DFT results

Within r²SCAN, ordered Ta0.8Nb0.2Ir (P4/mmm, tetragonal) is found to have an absorption of a small sphere in water (400 to 700 nm) of 8.1 μm²/μm³ and an absorption of a small sphere in water (700 to 1350 nm) of 8.4 μm²/μm³.
Within r²SCAN, Mn6RuPt (P4/mmm) is found to have an absorption of a small sphere in water (400 to 700 nm) of 12 μm²/μm³ and an absorption of a small sphere in water (700 to 1350 nm) of 3.4 μm²/μm³.
Nb14MoGa (P4/mmm, tetragonal) was studied in r²SCAN, where its absorption of a small sphere in water (400 to 700 nm) equals 13 μm²/μm³ and its absorption of a small sphere in water (700 to 1350 nm) equals 3.2 μm²/μm³.
Within r²SCAN+rVV10, SrSeBr (Cmce) is found to have an absorption of a small sphere in water (400 to 700 nm) of 30 μm²/μm³ and an absorption of a small sphere in water (700 to 1350 nm) of 1.6 μm²/μm³.